DFT results

| compound | space group | case | theory | density of states within about 0.4 eV of the Fermi level [states/eV per atom] |
|---|---|---|---|---|
| TaCs2BrI5 | I4mm, No. 107 | substitutional Se impurity at the Br site, substituted fraction x = 1/4 | PBEsol | 0.619 |